Simulation summary

According to r2SCAN, Ru substituting for Al at the Σ5 (210)[001] symmetric tilt grain boundary in CsCl-type RuAl (0.84 solute atoms per nm²) (remark: not checked against measurements) has a most-stable-site segregation energy, bulk RuAl same-site reference, negative when bound of -0.53 eV.